benzene adsorbed on Si(100)-(2×1), with one Cl on each dimer atom, coverage 0.85 per nm², intact by r2SCAN+rVV10 (remark: not checked against measurements) -> E_ads (negative for stable adsorption) -0.29 eV
atomic N adsorbed on aminated monoclinic HfO2(001), with 3.8 bridging NH2 and 3.8 bridging OH per nm², 0.95/nm² coverage by RPBE-D3//r2SCAN+rVV10 (remark: not checked against measurements; the surface is metastable, as it has a lower form; at best metastable, as a reacted form is lower in r2SCAN+rVV10; a bond of the surface opens) -> E_ads (negative for stable adsorption) -1.66 eV, adsorption energy relative to ½ N2 3.40 eV
Hf(OiPr)4 adsorbed on amorphous SiO2 with 4.1 F per nm², molecular adsorption, coverage 0.69 nm⁻² by ωB97M-V//r2SCAN+rVV10 (remark: not checked against measurements; one small patch, and a learned potential made the glass; counts from the monomer, though the vapour can be largely dimers; the surface is metastable, as it has a lower form) -> E_ads (negative for stable adsorption) -1.47 eV
NF3 adsorbed on amorphous Al2O3 with 7.2 F per nm², coverage 0.90 per nm², intact by ωB97M-V//r2SCAN+rVV10 (remark: not checked against measurements; partly dissociated, with a bond stretched by over 18%; one small patch, and a learned potential made the glass; the surface is metastable, as it has a lower form; at best metastable, as a reacted form is lower in r2SCAN+rVV10) -> E_ads (negative for stable adsorption) -0.32 eV